DFT results

Compound	Space group	System	Method	Remark	Formation energy ΔE_f with the Fermi level at the center of the bandgap [eV]
Be2SnSiAs4	I-4	P on Si's site, in the growth that favours it most	r²SCAN with HSE06 band edges	further charges may be stable	1.11
Cs2HfF6	P-3m1, trigonal	fluorine-site sulfur, in the growth limit that most favours this defect	r²SCAN with HSE06 band edges	further charges may be stable	1.96
beta-MgMoO4	-	hydrogen interstitial defect, in the growth limit that most favours this defect	r²SCAN with HSE06 band edges	-	0.41
K2LiGaF6	Fm-3m, cubic	vacant fluorine site, in the growth limit that most favours this defect	r²SCAN with HSE06 band edges	-	-0.01